Simulation summary

Formula & Space group & Method & Result \\
\hline
CdCuO$_{4}$Sn$_{2}$ & Pm & LDA & mass density 6.134 g cm⁻³; mean nearest-neighbour distance 2.022 Å; unit cell dimension a 4.918 Å; lattice parameter b 3.826 Å; cell parameter along the c axis 7.237 Å; conventional-cell β 108.4 deg \\
GeO$_{7}$Sc$_{2}$Si & Cm & PBEsol & electron band mass 2.21 m_0 \\